First-principles data

## MnCo2Sn in P4/mmm, tetragonal, neutral antisite Co on the Sn sublattice (Co_Sn), 32-atom cell
DFT-r2SCAN results
density of states within about 0.4 eV of the Fermi level: 0.735 states/eV per atom
spin polarisation near the Fermi level: -19.91 %
net spin moment of the cell: 46.06 μB
largest spin moment on one atom: 3.544 μB